Calculated properties

Sn on Si's site near the interface of SiO2 on Si0.75Ge0.25(001) strained to Si (1.1 Å into the amorphous SiO2 from interface 1, at a site bonded to 4 O) was studied in HISS (remark: one site in one model; a metastable level in HSE06; the same calculation in HSE06 missed its lab check), where its -1/-2 trap level above the Si0.75Ge0.25 valence band edge equals 1.00 eV.